{"formula": "Mo3Al8", "sg": "C2/m", "observed": "density = 5.049 g/cm³ (monoclinic, phase stable above 1403 K, X-ray)", "xc": "r2SCAN", "unit-cell parameter a [angstrom]": 9.175, "b lattice parameter [angstrom]": 3.631, "unit-cell parameter c [angstrom]": 10.03, "calculated density [g/cm^3]": 5.099, "mean NN distance [angstrom]": 2.619, "interaxial angle β in the conventional cell [°]": 100.9}
{"formula": "MnFeAl", "sg": "P4/nmm, no. 129", "xc": "PBEsol", "unit-cell parameter a [angstrom]": 2.798, "unit-cell parameter c [angstrom]": 8.731, "calculated density [g/cm^3]": 6.693, "mean NN distance [angstrom]": 2.394, "smallest interatomic separation [angstrom]": 2.331}
{"formula": "monoclinic zirconia", "case": "cadmium-on-zirconium substitution, substituted fraction x = 1/8", "xc": "r2SCAN", "unit-cell parameter a [angstrom]": 5.194, "b lattice parameter [angstrom]": 5.255, "unit-cell parameter c [angstrom]": 5.334, "average distance from the dopant site to its 7 nearest neighbors [angstrom]": 2.282, "relative change in mean atomic volume [%]": 1.453}
{"formula": "GeAs2Te4", "sg": "R-3m, no. 166", "case": "copper-on-germanium substitution, substituted fraction x = 1/4", "xc": "r2SCAN+rVV10", "unit-cell parameter a [angstrom]": 4.060, "unit-cell parameter c [angstrom]": 39.35, "average distance from the dopant site to its 6 nearest neighbors [angstrom]": 2.807, "relative change in mean atomic volume [%]": -3.633}